Calculated properties

Task: estimate the DFT (r2SCAN) result for NbWAl6 (space group Cmmm).
Answer: K0 148 GPa

Task: estimate the MACE-MPA-0 (machine-learned potential) result for ThCr2Si2-type BaPd2As2 (space group I4/mmm).
Answer: atomic volume 21.7 Å3/atom

Q: What does WC give for InI (space group P63/mmc) (on the lattice of LaI)?
A: The computed energy gap is 0.00 eV.

Q: What does DFT-PBEsol give for TiZrC2 (space group I41/amd)?
A: The elastic constant C33 is 517.0 GPa, the elastic constant C44 is 153.2 GPa, the νH is 0.219, the longitudinal sound speed in the polycrystalline material is 8.904 km s⁻¹, the transverse sound velocity vt of the polycrystalline aggregate is 5.341 km s⁻¹ and the Debye temperature from elastic constants is 782.1 K.